{"formula": "trigonal K2GeF6", "xc": "DFT-LDA", "theoretical Eg [eV]": 5.86}
{"formula": "zinc-blende InP", "sg": "F-43m", "case": "neutral P vacancy, 32-atom cell", "xc": "r2SCAN+D4", "remark": "doubtful", "total spin magnetic moment of the cell [μ_B]": 0.333, "largest atomic spin magnetic moment [μ_B]": 0.015}
{"formula": "monoclinic In2Ga2P3As", "sg": "Cm", "xc": "r2SCAN meta-GGA", "E_f [eV/atom]": -0.42}
{"formula": "trigonal TaNbCN", "sg": "P3m1", "xc": "PET-OMat-S (machine-learned potential)", "bulk modulus K [GPa]": 302}
{"formula": "YCo2B2", "sg": "I4/mmm", "case": "(101) surface, 13.3 Å film", "xc": "r2SCAN meta-GGA", "remark": "doubtful: it includes the strain energy of another functional's geometry", "γ_surf [J m⁻²]": 2.64}
{"formula": "D03 Mn3Ga", "lab value": "Mn3Ga (cubic D0_3, Fm-3m): saturation moment per atom 0.133 μB (film, 300 K, on V-buffered MgO, possible atomic disorder)", "xc": "DFT-LDA", "remark": "not the ground state", "net magnetic moment μ [μB/atom]": 0.00}
{"formula": "Mg5ZnO6", "sg": "Cm", "case": "neutral Mg vacancy (site 5 of 5), 36-atom cell", "xc": "DFT (PBEsol)", "total spin magnetic moment of the cell [μ_B]": 2, "largest atomic spin magnetic moment [μ_B]": 0.178}
{"formula": "trigonal In3Al3SbP2As3(10-10)", "sg": "P31m", "case": "18.6 Å thick", "xc": "HSE06@PBE", "theoretical direct gap Eg,dir [eV]": 1.655}
{"formula": "Li2AuGa", "sg": "F-43m", "case": "Ge substituting for Ga, 1 in 8", "xc": "vdW-DF-cx", "remark": "doubtful: it includes the strain energy of another functional's geometry", "substitutional energy [eV]": 0.00}
{"formula": "wurtzite ZnS(10-10)", "case": "9.8 Å thick", "lab value": "ZnS (phase not stated): ionisation energy 7.5 eV (photothreshold)", "xc": "DFT (PBEsol)", "ionization potential [eV]": 5.95}
{"formula": "tetragonal MnFeCo", "sg": "I4mm", "xc": "DFT (PBEsol)", "near-Fermi-level density of states (DOS, window half-width ≈ 0.2 eV) [states/eV per atom]": 1.211, "mean Fermi speed [10⁵ m/s]": 2.767, "near-EF spin polarization [%]": 28.61, "Voigt–Reuss–Hill shear modulus [GPa]": 93.73, "aggregate Young's modulus Y (VRH) [GPa]": 233.7, "elastic modulus C11 [GPa]": 231.9}
{"formula": "tetragonal Sr2Co2O5", "sg": "P4/mmm", "case": "N incorporated on the O sublattice (site 2 of 2), x_N = 20%", "xc": "DFT (PBEsol)", "unit-cell parameter a [Å]": 5.541, "c [Å]": 3.502, "doped-site bond distance d_avg, averaged over the 2 nearest neighbours [Å]": 1.751, "change in average atomic volume [%]": 0.045}
{"formula": "monoclinic MoReSe4", "sg": "Cm", "xc": "rSCAN", "remark": "doubtful: it includes the strain energy of another functional's geometry", "E_f [eV/atom]": -0.45}
{"formula": "HfSnMoS6", "case": "sheet", "xc": "AM05", "remark": "doubtful: the gap is so narrow that the bands may be inverted", "direction-averaged hole mass mh (harmonic mean) [mₑ]": 0.318}
{"formula": "cubic Ba4Te3Se", "sg": "Pm-3m", "xc": "DFT (PBEsol)", "highest Γ-point phonon frequency of the simulation cell [cm^-1]": 113.3, "formation energy referenced to the Fm-3m phases of BaTe and BaSe [meV/atom]": 24.37}
{"formula": "monoclinic SiO2(010)", "sg": "Cc", "case": "8.7 Å thick", "lab value": "SiO2 (amorphous): electron affinity 0.9 eV (298 K)", "xc": "DFT (PBEsol)", "electron affinity [eV]": 4.88}